1. CaO in P6<sub>3</sub>/mmc, No. 194, +0.75% equibiaxial strain in (0001): r2SCAN+D4 strain energy per atom 1.334 meV/atom, half-trace of the in-plane stress tensor (compression negative) 2.064 GPa
2. A-type La<sub>2</sub>O<sub>3</sub>, under uniaxial strain of +0.75% in the [1-100] direction: r2SCAN+SOC strain energy per atom 0.250 meV/atom, applied uniaxial stress (σ > 0 for tension) 0.642 GPa
3. Si<sub>2</sub>N<sub>2</sub>O in Cmc2<sub>1</sub>, No. 36, +4.5% biaxial (001) strain at constant perpendicular cell length: mBEEF strain energy per atom 62.95 meV/atom, half-trace of the in-plane stress tensor (compression negative) 18.73 GPa
4. Ruddlesden–Popper Sr<sub>3</sub>Ti<sub>2</sub>O<sub>7</sub> in I4/mmm, No. 139, +1.6% biaxial (001) strain at constant perpendicular cell length: r2SCAN+D3(BJ)-ATM strain energy per atom 7.420 meV/atom, half-trace of the in-plane stress tensor (compression negative) 5.548 GPa
5. Ga5P4Sb in Imm2, +1% biaxial strain in the (100) plane, other dimensions held: PBEsol+D3 strain energy per atom 2.580 meV/atom, half-trace of the in-plane stress tensor (compression negative) 1.893 GPa
6. MgCN<sub>2</sub> in R-3m, No. 166, under uniaxial strain of +0.5% in the [0001] direction: PBEsol strain energy per atom 0.252 meV/atom, applied uniaxial stress (σ > 0 for tension) 1.717 GPa
7. Ge<sub>3</sub>O<sub>4</sub> in P2<sub>1</sub>/c, No. 14, under uniaxial strain of +0.75% in the [001] direction: rVV10 strain energy per atom 0.242 meV/atom, applied uniaxial stress (σ > 0 for tension) 0.812 GPa
8. ScGaAl<sub>2</sub>N<sub>4</sub> in P3m1, No. 156, under uniaxial strain of -1.5% in the [0001] direction: MACE-MPA-0 (machine-learned potential) strain energy per atom 1.790 meV/atom, applied uniaxial stress (σ > 0 for tension) -3.191 GPa
9. baddeleyite-type HfO<sub>2</sub>, -1% equibiaxial strain in (010): PET-OMat-S (machine-learned potential) strain energy per atom 1.986 meV/atom, half-trace of the in-plane stress tensor (compression negative) -2.569 GPa
10. HfTiS<sub>4</sub> in P-3m1, No. 164, +3.6% biaxial (0001) strain at constant perpendicular cell length: r2SCAN+D3(BJ) strain energy per atom 27.67 meV/atom, half-trace of the in-plane stress tensor (compression negative) 5.755 GPa
11. Ge2N2O in Cmc21, +2% uniaxial strain along [010]: PBEsol strain energy per atom 2.426 meV/atom, applied uniaxial stress (σ > 0 for tension) 2.988 GPa
12. BaZrO<sub>3</sub> in I4/mcm, No. 140, sheared by +4.5% between the [110] and [001] axes: MACE-MPA-0 (machine-learned potential) strain energy per atom 7.296 meV/atom, tangential stress 3.448 GPa
13. GaBP<sub>2</sub> in P3m1, No. 156, +1.5% equibiaxial strain in (0001): r2SCAN strain energy per atom 5.705 meV/atom, half-trace of the in-plane stress tensor (compression negative) 3.752 GPa
14. Be<sub>6</sub>S<sub>5</sub>O in P31m, No. 157, +1.6% equibiaxial strain in (0001): PBEsol+D3(BJ) strain energy per atom 5.231 meV/atom, half-trace of the in-plane stress tensor (compression negative) 4.102 GPa
15. ScGa<sub>2</sub>AlN<sub>4</sub> in P-4m2, No. 115, -3% biaxial (110) strain at constant perpendicular cell length: optB88-vdW strain energy per atom 27.08 meV/atom, half-trace of the in-plane stress tensor (compression negative) -12.54 GPa
16. IO<sub>2</sub>F in Cc, No. 9, +1% equibiaxial strain in (010): PBEsol+D3(BJ) (remark: doubtful: this method may have relaxed the cell to another structure than the given one) strain energy per atom 0.712 meV/atom, half-trace of the in-plane stress tensor (compression negative) 0.803 GPa
17. SiGe in P-6m2, No. 187, +0.5% equibiaxial strain in (0001): OFR2 strain energy per atom 0.187 meV/atom, half-trace of the in-plane stress tensor (compression negative) 1.080 GPa
18. Ca<sub>2</sub>Ge in Fm-3m, No. 225, -0.75% equibiaxial strain in (001): r2SCAN strain energy per atom 1.231 meV/atom, half-trace of the in-plane stress tensor (compression negative) -0.740 GPa
19. Rb3TlCl4 in I4/mmm, +3% biaxial strain in the (100) plane: PBEsol strain energy per atom 7.675 meV/atom, half-trace of the in-plane stress tensor (compression negative) 1.096 GPa
20. YScIn2N4 in I-4m2, +3% biaxial strain in the (001) plane: SevenNet-l3i5 (machine-learned potential) strain energy per atom 17.27 meV/atom, half-trace of the in-plane stress tensor (compression negative) 6.683 GPa
21. La6Cu3Ni in Amm2, +1% uniaxial strain along [010], other dimensions held: r2SCAN strain energy per atom 0.573 meV/atom, applied uniaxial stress (σ > 0 for tension) 0.678 GPa
22. Pt<sub>8</sub>NiPd in P4/m, No. 83, +1.6% biaxial (001) strain at constant perpendicular cell length: HSE06 (remark: doubtful) strain energy per atom 11.93 meV/atom, half-trace of the in-plane stress tensor (compression negative) 7.586 GPa
23. zinc-blende GaAs in F-43m, +1.5% shear strain between [110] and [001]: r2SCAN strain energy per atom 0.952 meV/atom, tangential stress 0.899 GPa
24. MgCdZn<sub>2</sub>S<sub>4</sub> in P-42m, No. 111, +1% equibiaxial strain in (001): PBEsol strain energy per atom 0.891 meV/atom, half-trace of the in-plane stress tensor (compression negative) 0.663 GPa